At the r2SCAN level, NiSi2 in Cmce shows a shear modulus of 83.5 GPa, a Young's modulus of 214 GPa, a Poisson ratio of 0.28, a density of 5.03 g/cm³, a hydrostatic bulk modulus of 165 GPa and a universal anisotropy index of 0.08. When NiSi2 (C1, Fm-3m) is measured, the density is 4.859 g/cm³ (X-ray). At the r2SCAN level, monoclinic Cu5Au2Zn4 in C2/m shows a shear modulus of 35.6 GPa, a Young's modulus of 98.5 GPa, a Poisson ratio of 0.38, a density of 11 g/cm³, a hydrostatic bulk modulus of 140 GPa and a universal anisotropy index of 2.8. At the r2SCAN level, Hf9W4Se in P63/mmc shows a shear modulus of 63.9 GPa, a Young's modulus of 167 GPa, a Poisson ratio of 0.30, a density of 14.1 g/cm³, a hydrostatic bulk modulus of 140 GPa and a universal anisotropy index of 0.25. According to r2SCAN, monoclinic NaCaAlF6·H2O in P2_1/c has a shear modulus of 35.0 GPa, a Young's modulus of 90.1 GPa, a Poisson ratio of 0.29, a density of 3.02 g/cm³, a hydrostatic bulk modulus of 70.3 GPa and a universal anisotropy index of 0.18. Measurements on NaCaAlF6·H2O (P21/c) find a density of 2.98 g/cm³ (thomsenolite, measured specific gravity). According to r2SCAN, orthorhombic Zr4CoGa3 in Pmm2 has a shear modulus of 61.5 GPa, a Young's modulus of 158 GPa, a Poisson ratio of 0.28, a density of 7.06 g/cm³, a hydrostatic bulk modulus of 121 GPa and a universal anisotropy index of 2.1. According to r2SCAN, SrCaNi2As2 in P-3m1 has a shear modulus of 40.7 GPa, a Young's modulus of 104 GPa, a Poisson ratio of 0.28, a density of 5.36 g/cm³, a hydrostatic bulk modulus of 75.0 GPa and a universal anisotropy index of 0.22. According to r2SCAN, orthorhombic Ba2AuGe3 in Fmmm has a shear modulus of 36.1 GPa, a Young's modulus of 88.2 GPa, a Poisson ratio of 0.22, a density of 6.85 g/cm³, a hydrostatic bulk modulus of 51.8 GPa and a universal anisotropy index of 0.23. According to r2SCAN, LaRh2Si in Cmcm has a shear modulus of 50.2 GPa, a Young's modulus of 134 GPa, a Poisson ratio of 0.34, a density of 8.22 g/cm³, a hydrostatic bulk modulus of 139 GPa and a universal anisotropy index of 0.34.